First-principles data

r2SCAN+rVV10 predicts that ordered SnPtS1.5Se2.5 (space group Pm) has a density of 6.801 g/cm³, a mean distance to the nearest neighbour of 2.545 Å, a lattice constant a of 6.418 Å, a lattice constant b of 3.708 Å, a β of the conventional cell of 90.01 ° and a mean distance from the Sn site to its 6 nearest neighbours of 2.659 Å.
EAM (force field) gives FePt2Ag (space group P4/mmm) an elastic constant C44 of 61.42 GPa, a Poisson's ratio (Hill average) of 0.369, a longitudinal speed of sound in a polycrystal of 3.881 km/s, a transverse speed of sound in a polycrystal of 1.769 km/s and an elastic Debye temperature of 245.4 K.